DFT results

Formula  Space group  Case  Functional  Remark  Result
titanium aluminum carbide (Ti<sub>2</sub>AlC)  P6<sub>3</sub>/mmc  Sb interstitial migration  optB86b-vdW on r2SCAN geometries  not checked against measurements  activation energy for migration within the (001) plane 1.39 eV; upper-bound activation energy for migration in three dimensions 9.01 eV; transition-state solution energy of Sb, highest saddle, vs. elemental bulk Sb 1.35 eV
wurtzite Al0.67Sc0.33N with Mg on 4.17% of the cation sites and Hf on 4.17% of the cation sites  -  stress-free, one quasi-random Al28Sc16Hf2Mg2N48 cell, uniform polarization reversal through the layered hexagonal structure  LDA  not checked against measurements; probably an upper bound  transition-state energy for polarization switching, relative to the initial polar state 22.1 meV per formula unit
reactant complex of the gas-phase abstraction Ti(CH3)2Cp2 + OH → Ti(CH2)(CH3)Cp2 + H2O  -  doublet  ωB97X-D3(BJ)  -  C-H internuclear distance for the bond broken in going from reactants to products 1.10 angstrom; MBO of the C–H bond that breaks in the reaction 0.92; O–H separation for the bond created by the reaction 3.06 angstrom; O–H Mayer BO (bond made in the reaction) 0.00
hydrogen-passivated germanium (001) surface with 2×1 periodicity  -  reaction GeH3(g) + H* → GeH4(g) (abstraction by a radical) at a surface Ge atom, 2.56 nm² cell  HSE06-D3(BJ)//r2SCAN+rVV10 with a ωB97M-V cluster correction  r2SCAN+rVV10 missed its lab check on barriers; no saddle was found; the barrier from the intact adsorbed state is unknown  E<sub>a</sub>,overall incl. desorption (largest energy increase from any state to a later one) 0.32 eV
aqueous species Zn(H<sub>2</sub>PO<sub>4</sub>)<sub>3</sub>(H<sub>2</sub>O)<sub>3</sub>⁻  -  octahedral, singlet, ligand bound by 2 phosphoryl O and 1 phosphoryl OH, protonated at coordinated phosphoryl O and phosphoryl O ×5; ligand, in any protonation state: phosphate  ωB97M-V/SMD//B3LYP-D4 with 12 explicit outer waters  -  total IAO charge of the explicit outer hydration shell -0.10 e
gallium zinc oxide (amorphous, 5 Ga per 1 Zn)  -  Ga atom (bonded to 5 O at 1.84 to 2.06 Å), defect-free, quenched sample 5  r2SCAN  such values missed their lab check; a learned potential made the glass  NQCC C_Q for Ga-71 9.6 MHz; quadrupole asymmetry parameter η 0.26
O<sub>2</sub> adsorbed on α-quartz SiO<sub>2</sub>(10-10) with 7.6 vicinal silanol groups per square nanometre  -  coverage 0.76 per nm², intact  rev-vdW-DF2//r2SCAN+rVV10  the same calculation in r2SCAN+rVV10 missed its lab check  E<sub>ads</sub> (negative for stable adsorption) -0.09 eV
zinc-blende GaP  F-43m  As on Ga's site, charge -1, spin 1/2, about C3v symmetry, nucleus: P with 3 Ga at 2.32 Å, 3.17 Å from the atom with the most spin  DD-PBE0 on HSE06 geometries  a mean over unlike nuclei or directions; the isotropic part lacks core polarization  ³¹P Fermi contact hyperfine constant 109 MHz; dipolar ³¹P hyperfine coupling T (A∥ = A<sub>iso</sub> + 2T) 6.38 MHz
amorphous In-Ga-Zn-O (In:Ga:Zn = 3:1:2)  -  H atom (of a hydroxyl; nearest O at 0.967 and 2.69 Å; its O has Zn at 2.07 Å (which has 4 O), Zn at 2.07 Å (4 O), In at 2.26 Å (6 O)) at an O vacancy holding two H (charge +2; as one H on metal and a hydroxyl; the missing O was bonded to 4 In; nearest metals In at 2.1 Å, In at 2.3 Å, In at 2.3 Å, In at 2.6 Å and Ga at 3.5 Å)  HSE06 on r2SCAN geometries  such values missed their lab check, which had only other elements; a learned potential made the glass  ²H C_Q 0.305 MHz; quadrupole asymmetry parameter η 0.02
gas-phase dissociative electron attachment e⁻ + ZrPh(OMe)3 → ZrPh(OMe)2 + OCH3⁻  -  -  ωB97M-V//ωB97X-D3(BJ)  not checked against measurements  thermochemical threshold at 0 K 3.58 eV
B1 magnesium oxide  -  B incorporated on the Mg sublattice next to B incorporated on the Mg sublattice, charge -1, spin 1/2, about C2v symmetry, nucleus: Mg with 6 O at 2.03 to 2.18 Å, 2.67 Å from the atom with the most spin, mean of 4 alike  HSE06  the isotropic part lacks core polarization  magnesium-25 hyperfine interaction along the principal axis of weakest coupling 0.76 MHz; ²⁵Mg HFC principal component A<sub>ii</sub> (middle in magnitude) 0.95 MHz; largest-magnitude ²⁵Mg A-tensor eigenvalue 1.18 MHz
A-lanthana  -  Zn incorporated on the La sublattice, charge +1, spin 1, about Cs symmetry, nucleus: Zn with 4 O at 2.00 to 2.09 Å, part of the defect, 3.34 Å from the atom with the most spin  DD-PBE0 on HSE06 geometries  a lower, rearranged state exists  quadrupole coupling constant of ⁶⁷Zn 21.7 MHz; atomic spin population (Voronoi partitioning) -0.005 electrons